Simulation summary

When Ru substituting for Ga in GaP (space group P3m1) (1 in 18) is calculated with PET-OMat-S (machine-learned potential), the ΔE$_{sub}$ is 1.97 eV.
We ran LDA on a neutral vacant Cu site (Va$_{Cu}$) in NiAs-type SnCu (32-atom cell) and found that its density of states within about 0.4 eV of the Fermi energy is 0.316 states/eV per atom.
When the (001) surface plane of cubic manganese ditelluride (space group Fd$\bar{3}$m) (10.9 Å film) is calculated with PBE, the mean nearest-neighbour distance is 2.652 Å, the slab thickness between the outermost nuclei is 8.337 Å and the smallest interatomic separation is 2.607 Å.
We ran PBEsol on the (11-20) surface of ZrNbCN (space group P3m1) (9.4 Å film) and found that its mean nearest-neighbour distance is 2.144 Å, its slab thickness between the outermost nuclei is 7.907 Å and its smallest interatomic separation is 2.049 Å.
When rhombohedral rubidium hexafluoroarsenate(V) (space group R$\bar{3}$) is calculated with LAK (remark: doubtful: it includes the strain energy of another functional's geometry), the formation enthalpy is -2.68 eV/atom.
When monoclinic BiSbSeTe$_{2}$ (space group C2/m) is calculated with PBE+D3(BJ), the volume is 30.8 Å³/atom.
We ran MACE-MPA-0 (machine-learned potential) on an ultrathin sheet of monoclinic TiVTe$_{4}$ (space group P2/m) (1 layer) (remark: doubtful: it includes the strain energy of another functional's geometry) and found that its formation enthalpy is -0.53 eV/atom.
When the (110) surface plane of tetragonal SnSiO$_{4}$ (space group I4$_{1}$/amd) (9.3 Å film) is calculated with PBEsol (remark: doubtful: it includes the strain energy of another functional's geometry), the specific surface energy is 1.18 J/m^2.
We ran rVV10 on a neutral Cl vacancy in rhombohedral CrCl3 (space group R-3) (32-atom cell, Cr-rich) and found that its E$_{f}$ is 1.20 eV.
We ran SevenNet-l3i5 (machine-learned potential) on monoclinic hafnium titanate (space group P2$_{1}$) and found that its volume is 10.8 Å³/atom.
We ran r²SCAN on a Sb dopant on a Te site (Sb$_{Te}$) in monoclinic Cd$_{3}$TeS$_{2}$ (space group Cm) (1 in 6) and found that its lattice parameter a is 7.481 Å, its unit-cell parameter b is 13.01 Å, its unit-cell parameter c is 7.000 Å, its average nearest-neighbor distance at the 4-coordinate dopant site is 2.818 Å and its per-atom volume change ΔV/V$_{0}$ is 0.056 %.
When In2S2Te (space group C2) is calculated with HSE03 (remark: doubtful: the step to a band edge, which was taken from another method's bands, may not hold here), the calculated E$_{g}$ is 0.00 eV.
We ran r2SCAN+rVV10 on ScHfCN (space group R3m) (remark: doubtful: the average over energy may be far from the value at the Fermi level itself, and can even change the other way) and found that its density of states within about 0.4 eV of the Fermi energy is 0.088 states/eV per atom.
We ran revPBE on a (001) surface slab of tantalum disilicide (about 9 Å thick) and found that its work function φ is 4.23 eV.
When Ge substituting for Sc in InScGa2O6 (space group R3) (1 in 4) is calculated with vdW-DF-C09 (remark: doubtful: it includes the strain energy of another functional's geometry), the ΔE$_{sub}$ is 6.76 eV.
We ran LDA on orthorhombic WTi$_{3}$O$_{8}$ (space group Cmmm) (remark: doubtful) and found that its density of states within about 0.4 eV of the Fermi energy is 0.503 states/eV per atom.
When orthorhombic SnSi$_{2}$Ge$_{3}$ (space group Pmn2$_{1}$) is calculated with SevenNet-l3i5 (machine-learned potential), the bulk elastic modulus is 66 GPa.
We ran MACE-MPA-0 (machine-learned potential) on the (111) surface plane of Cu3Au-type Cu$_{3}$Pt (4.3 Å film) and found that its specific surface energy is 1.31 J/m^2.
When simple cubic elemental selenium is calculated with r²SCAN, the bulk elastic modulus is 78 GPa. In experiments on Se (hexagonal, P3121), the bulk modulus is 9.1 GPa (298 K).
When a neutral vacant Se site (Va$_{Se}$) (site 2 of 5) in monoclinic Ga$_{8}$Te$_{2}$Se$_{5}$S (space group Pm) (32-atom cell, from the pure elements) is calculated with BLYP+D3 (remark: doubtful: it includes the strain energy of another functional's geometry), the E$_{f}$ is 2.97 eV.
We ran PBE+D3(BJ) on an ultrathin sheet of In$_{2}$Ga$_{2}$Te$_{2}$SeS (remark: doubtful: it includes the strain energy of another functional's geometry) and found that its formation enthalpy is -0.34 eV/atom.
We ran r2SCAN+rVV10 on CdI2-type hafnium(IV) sulfide and found that its calculated minimum direct energy gap is 2.150 eV.
We ran PBE+D3(BJ) on a sheet of HfSnS2Se2 (space group P2/m) (1 layer) and found that its formation enthalpy is -0.86 eV/atom.
When Ba2SrCaTi4O12 (space group Imm2) is calculated with LDA (remark: doubtful: the cell and its end members may not have kept one structure), the ΔH$_{mix}$ relative to BaSrTi$_{2}$O$_{6}$ (Cm) and BaCaTi$_{2}$O$_{6}$ (Cm) is 1.178 meV atom⁻¹.